Computed values

At the r²SCAN ΔSCF on HSE06 geometries level, a Si atom (bonded to 1 H at 1.50 Å and 4 O at 1.65 to 1.78 Å; bonded to the added H; 5.1 Å into the amorphous SiO2 from the other interface) at interstitial H (charge -1; 6.0 Å into the amorphous SiO2 from the interface) in a stack of SiO2 layer on the (111) surface of silicon (remark: atoms' shifts narrowly missed their lab check; one small model of the interface; the frozen core made Si's shifts 12% too large in test molecules; includes this model's interface dipole) shows a Si 2p binding energy shift with respect to the average in the interior of defect-free silicon of 1.94 eV.